Computed values

TiScN2 (P4/mmm, No. 123); DFT (LDA); calculated band gap E_g 0.00 eV
RuSeTe(100) (Pmn21, No. 31), 9.8 Å thick film; hybrid DFT (HSE06) (remark: doubtful: the step to a band edge, which was taken from another method's bands, may not hold here); calculated band gap E_g 0.75 eV
NbWTe4, sheet; DFT-PBEsol; calculated band gap E_g 0.00 eV
rock-salt LaAs (Fm-3m), (001) surface, 12.2 Å film; DFT-PBEsol; calculated band gap E_g 0.00 eV
Bi3ScS2Se2Te2, nanosheet; hybrid DFT (HSE06); calculated band gap E_g 1.73 eV
CaMg2Cl6 (C2/m, No. 12), nanosheet, 2-layer; hybrid DFT (HSE06); calculated band gap E_g 6.90 eV
diamond cubic Si (Fd-3m), (001) surface, 21.7 Å film, hydrogen-capped; HSE06@PBE; calculated band gap E_g 1.39 eV; vs experiment: bulk Si (Fd-3m): band gap = 1.1 eV (bulk)
SnMg2SiN4(100) (I-4, No. 82), 7.1 Å thick film; optB88-vdW; calculated band gap E_g 0.00 eV
θ-Al2O3; HSE06+D3(BJ); calculated band gap E_g 6.17 eV; vs experiment: band gap = 7.4 eV (θ)
W2S3Se (Pmn21, No. 31); HSE03; calculated band gap E_g 1.23 eV
Ga8Se7S (Cm, No. 8), nanosheet, 2-layer; HSE06@PBE; calculated band gap E_g 2.24 eV
rock-salt YN (Fm-3m), (001) surface, 7.4 Å film; HSE06@PBE; calculated band gap E_g 1.49 eV; vs experiment: bulk YN (Fm-3m): band gap = 1.5 eV
SnGeSi4(010) (Imm2, No. 44), 6.0 Å film with H-terminated surfaces; HSE06@PBE; calculated band gap E_g 1.76 eV
Nb2CO2Se(100) (P21, No. 4), 16.3 Å thick film; HSE06@PBE; calculated band gap E_g 1.31 eV
Cu3InO2(0001) (R-3m, No. 166), 6.5 Å thick film; DFT (LDA); calculated band gap E_g 0.92 eV
LiRbF2(001) (C2/c, No. 15), 3.9 Å thick film; HSE06@PBE; calculated band gap E_g 6.98 eV